1. TaRu2 (#62): r2SCAN small-sphere absorption in water over the 400–700 nm range 7.6 μm²/μm³, small-sphere absorption in water over the 700–1350 nm range 3.5 μm²/μm³
2. CaBiO3 (#14): HSE06 computed bandgap 1.6 eV
3. CeBeH5 (#44): r2SCAN EFG tensor eigenvalue Vzz for Be 0.34 ×10²¹ V/m², asymmetry parameter η of the Be EFG tensor 0.07, magnitude of CQ(Be) 0.433 MHz, Be NQR frequency ν_NQR (highest line) 0.217 MHz
4. C16H8O3 (#2): r²SCAN+rVV10 dNN(C–H) 1.08 angstrom, dNN(C–O) 1.20 angstrom, nearest-neighbour C–C distance 1.21 angstrom
5. RaFeOsO6 (#149): r²SCAN+U separation of the two highest valence bands in the VBM spin channel 0.58 eV
6. orthorhombic perovskite LaTmO3: r2SCAN average Bader volume of La 18.7 Å3, average Bader volume of Tm 11.9 Å3, average Bader volume of O 14.3 Å3
7. Li5OsO6 (C2/m): r2SCAN dNN(Os–O) 1.84 angstrom, dNN(Li–O) 2.04 angstrom
8. LaNi3CuZn (#10): r2SCAN bulk modulus 125 GPa
9. NaSF5 (#62): r2SCAN electron occupation of the 3p subshell per sulfur atom 1.8, sulfur 3p band centre (filled states only, valence band top at zero) -6.29 eV, electron occupation of the 2p subshell per fluorine atom 5.4, fluorine 2p band centre (filled states only, valence band top at zero) -3.65 eV
10. NdCo2As2 (I4/mmm): r2SCAN mean Bader charge on neodymium atoms 1.56 e, mean Bader charge on cobalt atoms -0.03 e, mean Bader charge on arsenic atoms -0.76 e
11. Y2Mg (#123): r2SCAN ε2 at 3 eV excluding the intraband (Drude) term 9.4, ε2 at 5 eV excluding the intraband (Drude) term 4.4
12. Li2CaHfCl8 (#2): r²SCAN+rVV10 hole effective mass at 10° from [110] 2.9 m_0, hole effective mass at 15° from [1−10] 6.3 m_0, hole effective mass at 11° from the normal to the ab plane 13 m_0
13. CaLaON (#123): r2SCAN B/G ratio 1.68, longitudinal elastic wave velocity (vl) 6.46 km s⁻¹, shear wave velocity 3.72 km s⁻¹, average speed of sound 4.13 km s⁻¹, θ_Debye 482 K, minimum lattice thermal conductivity κ_min 1.2 W/(m·K)
14. Ca3Mg2Pt3 (#193): r2SCAN EFG tensor eigenvalue Vzz for Ca 1.29 ×10²¹ V/m², asymmetry parameter η of the Ca EFG tensor 0.97, magnitude of CQ(Ca) 1.27 MHz, Ca NQR frequency ν_NQR (highest line) 0.245 MHz, EFG tensor eigenvalue Vzz for Mg -0.04 ×10²¹ V/m²
15. CaAgF5 (P-1): r2SCAN electron effective mass along [110] 1.5 m_0, electron effective mass along [1−10] 20 m_0
16. Hf2Ti4Au3C3 (#15): r2SCAN electronic density of states N(EF) with SO coupling 0.56 per eV per atom